DFT results

We ran HISS on a near-interface Si dangling-bond defect backed by one N and two C at nitrided SiO2 on 4H-SiC(11-20) (depth 0.7 Å in 4H-SiC, interface 2) (remark: one site in one model; shallow levels aren't counted) and found that its most stable defect charge state at the valence-band edge of 4H-SiC is 1 e and its q at E_F = E_CBM (4H-SiC) is -1 e.